Crystal	Case	Functional	Remark	Net Ru growth per cycle (400 °C) [atoms/nm²]
AB-type thermal ALD of Ru on Ru(0001) (A = Ru(C6H6)(chd), B = N2O)	doses: 10 Pa for 2 s then 100 Pa for 10 s, with 5 s purges, chd: 1,3-cyclohexadiene	a mean-field microkinetic model on optB88-vdW//rev-vdW-DF2 (worse than guessing on published processes)	this model missed its lab check; the model has no sink for the precursor's carbon, so any that stays limits growth; self-limited growth	2.4